Q: What does r2SCAN on r2SCAN+rVV10 geometries give for an F atom (in F3Si; bonded to Si; one of 2 alike) of reacted SiF4 (split into F3Si (on Ga and O) and F (on Ga)) on bare β-Ga2O3(010) (coverage 0.73 per nm²) (remark: the surface is metastable, as it has a lower form; other products may be lower)?
A: The ground-state QTAIM charge of F is -0.82 e, the net Bader charge of the core-ionized fluorine atom, core-hole charge included is 0.01 e, the change in adsorbate Bader electron population from the ground state to the core-hole state (overestimates electron transfer) is 0.15 and the spread of the F 1s initial-state shifts across like atoms (highest minus lowest) is 0.07 eV.